DFT results

orthorhombic Fe3Al2Si4 (No. 63), T = 600 K; r2SCAN meta-GGA; cubic forces at classical thermal displacements percent of harmonic 19; four phonon percent of heat carrying phonons scattering 8; tunnelling percent of conductivity 15
Cu2ZnSnS4 (I-4), electrons; HSE06+SOC; highest power factor over relaxation time (with a coefficient of at least 100 microvolt per K, 300 K) 1.6 ×10¹⁰ W/(m K² s); highest power factor over relaxation time (with a coefficient of at least 100 microvolt per K, 600 K) 4.6 ×10¹⁰ W/(m K² s); highest power factor over relaxation time (with a coefficient of at least 100 microvolt per K, 900 K) 20 ×10¹⁰ W/(m K² s)
orthorhombic PrBS3 (No. 33); r2SCAN meta-GGA; elastic constant (C11) 67.3 GPa; elastic constant (C12) 53.0 GPa; elastic constant (C13) 47.9 GPa; elastic constant (C22) 90.7 GPa; elastic constant (C23) 40.3 GPa; elastic constant (C33) 97.4 GPa
monoclinic Tl(NH3)2Cl (No. 15); r²SCAN+rVV10; mean on site force constant (Tl) 52 N/m; mean on site force constant (N) 789 N/m; mean on site force constant (H) 268 N/m; mean on site force constant (Cl) 32 N/m